DFT results

Task: estimate the r²SCAN result for the fcc Ir(100) surface with 1 ML of H adsorbed in a (1×1) structure (primitive surface cell) (remark: not checked against measurements; the layer's order was imposed; the layer has no moiré or disorder to scatter from).
Answer: fraction of electrons reflected into another band 0.10

Q: What does RPBE//rev-vdW-DF2 give for chlorine transfer from SiH2Cl2* to the Sc/Si-terminated ScSi(010) surface (c < a < b axis convention) to give SiH2Cl* and Cl* (remark: it probably has a faster way to split; no saddle was found on the path)?
A: The energy of the proposed path's top above the adsorbed reactant is 0.00 eV and the energy of the proposed path's top relative to the gas-phase reactant is -1.56 eV.

Q: What does r²SCAN+rVV10 give for one CH4 molecule in amorphous SiO2 with one OH group to six Si (modelled as Si36O75H6) (at one cell's lowest site, centred 3 Å from the nearest atom of the undisturbed glass, closest contact H to O 2.53 Å, at rest) (remark: the glass is a bond-switching model)?
A: The Bader charge of the molecule is 0.01 e, the longest bond length in the molecule is 1.094 Å, the largest displacement of an atom of the glass is 0.94 Å and the strain energy of the glass is 0.03 eV.

Q: What does transition-state theory on r²SCAN+rVV10 give for the reaction Mo(PhEt)2 → C16H19Mo* + H* (by C-H scission, on the surface's metal atoms; Mo(PhEt)2 = bis(ethylbenzene)molybdenum) at a full inhibitor layer of butylphosphonic acid (bound by BuPO3H2 → PC4H10O3* + ½ H2; 5.6 per nm²) on bare TiN(100) (1.78 nm² cell, gas at 10 Pa) (remark: not checked against measurements; a surface atom is drawn up, over an unknown barrier; from a constrained structure, not a true saddle; its electronic state is in doubt; with estimated vibrations)?
A: The Arrhenius activation energy of the reaction from the adsorbed state (250 °C) is 8.43 eV, the log10 of the prefactor of the reaction from the adsorbed state in s⁻¹ (250 °C) is 12.8, the log10 of the rate constant of the reaction from the adsorbed state in s⁻¹ (250 °C) is -68.4 and the log10 of the reaction probability per collision (250 °C) is -83.0.

Task: estimate the ωB97M-V//ωB97X-D3(BJ) result for the gas-phase dissociation InCl2(Me-amd)⁺ → InCl2 + Me-amd⁺ (rearranged) (Me-amd: N,N'-dimethylacetamidinato) (remark: not checked against measurements).
Answer: dissociation energy at 0 K 3.61 eV

Task: estimate the r²SCAN+rVV10 result for the reaction SiH2(g) + Cl* → SiH2Cl* (insertion in a surface bond) at a surface Ge atom on Cl-covered Ge(110) (1.36 nm² cell) (remark: a structure isn't fully relaxed; includes the strain of a crowded layer).
Answer: zero-point correction to the adsorption energy before reaction 0.08 eV and zero-point correction to the reaction energy (from the separated reactants to the product) 0.19 eV

Q: What does GGA-PBEsol give for an isolated C adatom on single-layer WSe2 (remark: not checked against measurements; the adatom is metastable, as it's lower once it enters or rearranges the surface)?
A: The adsorption energy from the free atom (negative if bound) is -4.689 eV.

Task: estimate the HISS result for interstitial O in amorphous In-Ga-Zn oxide (In:Ga:Zn = 2:1:3) (at a site where it rests at charge 0 as a peroxide ion, with O bonded to Ga at 1.91 Å, In at 2.38 Å, and O bonded to Zn at 2.01 Å, Zn at 2.02 Å, Zn at 2.15 Å) (remark: a learned potential made the glass; not checked against measurements, and a related check on crystals missed; a single hole may be bound too weakly; one site in one model; includes a lasting rearrangement of the glass).
Answer: effective correlation energy U -1.76 eV

Q: What does rev-vdW-DF2 give for B occupying a single Ru vacancy in CsCl-type RuSi, 0.2 Å below the mixed Ru–Si termination of the (110) surface (B relaxes off the site)?
A: The height of B above the clean surface's top atoms is -0.73 Å, the displacement of B from the lattice site is 1.97 Å, the distance from B to the nearest Si is 2.04 Å, the distance from B to the nearest Ru is 2.07 Å, the Bader charge of B is -0.69 e and the largest displacement of a host atom is 1.07 Å.

Q: What does harmonic transition-state theory on RPBE//rev-vdW-DF2 give for *CH3NC(CH3)NCHO + *O → *CH3NC(CH3)NCO + *OH on Cu(111)?
A: The log10 of the forward rate constant in s⁻¹ (200 °C, per site at unit coverages) is -1.5, the log10 of the forward rate constant in s⁻¹ (300 °C, per site at unit coverages) is 1.1, the log10 of the forward rate constant in s⁻¹ (400 °C, per site at unit coverages) is 2.9 and the log10 of the backward rate constant in s⁻¹ (300 °C, per site at unit coverages) is 1.6.

Task: estimate the harmonic transition-state theory on RPBE//rev-vdW-DF2 result for the dissociation of adsorbed AlH3F into adsorbed AlH3 and F on the Al/Ir-terminated IrAl(110) surface (remark: a bond is so stretched that an adsorbate may be little more than its pieces).
Answer: log10 of the backward rate constant in s⁻¹ (300 °C, per site at unit coverages) 9.5

Task: estimate the LAK on r²SCAN geometries result for an In atom (bonded to 6 O at 2.10 to 2.26 Å) (the higher in coupling of 2 such) in amorphous multicomponent oxide with In, Ga and Zn cations in a mole ratio of 10:1:1 (defect-free, quenched sample 1) (remark: such values missed their lab check, which had only other elements; a learned potential made the glass).
Answer: quadrupole coupling C_Q of ¹¹⁵In 192 MHz